VSn2S2Se4 (C2/m) by PBE+D3(BJ) → enthalpy of formation -0.5 eV atom⁻¹
w-boron nitride, Si_{N}, 1-in-18 replacement by vdW-DF-cx (remark: doubtful: it includes the strain energy of another functional's geometry) → substitution energy 11.5 eV
ordered W0.5Mo0.5S2 (C2/m), 2D sheet, 1L nanosheet by DFT (PBE) → ionization potential (IP) 5.9 eV
zinc blende boron phosphide(1 1 0) surface (F-43m), 20.9 Å thin film by DFT (PBEsol) (remark: doubtful: it includes the strain energy of another functional's geometry) → surface energy 2.2 J m-2
SrCa2Cu3O6 (P2/m), N substituting for O (site 1 of 2), 1 in 12 by DFT (PBE) → density of states N(E) averaged over approximately EF ± 0.4 eV 0.325 states/eV per atom
ordered ReSi0.5Ge0.5 (P21) by DFT (PBEsol) → enthalpy of formation -0.1 eV atom⁻¹
La2B4O8BrCl (P1) by r2SCAN meta-GGA → mass per unit volume 4.239 g/cm^3, average nearest-neighbour interatomic distance 1.679 Å, unit-cell edge length a 4.242 Å, lattice parameter b 6.640 Å, cell length c 8.335 Å, mean shortest distance from Cl to any other atom 2.932 Å
t-lanthanum niobate, Nb_{i}^{×}, 24-atom simulation cell, with respect to the elemental phases by MS2 (remark: doubtful: it includes the strain energy of another functional's geometry) → ΔEf 2.9 eV
TiNbO4(1 0 0) surface (I-4m2), 3.9 Å thin film by revPBE (remark: doubtful: it includes the strain energy of another functional's geometry) → surface energy 0.4 J m-2
NbWS4 (P-6m2), V_{Nb}^{×}, 24-atom simulation cell, with respect to the elemental phases by PET-MAD-S 1.6 (machine-learned potential) (remark: doubtful: it includes the strain energy of another functional's geometry) → ΔEf 5.9 eV
LiAlO2 (P41212) by r2SCAN meta-GGA → direction-averaged hole mass mh (harmonic mean) 2.583 m_e
Ga3AlP2As2(0 1 0) surface (Cm), 8.0 Å thin film by MS2 → electron affinity (EA) 4.1 eV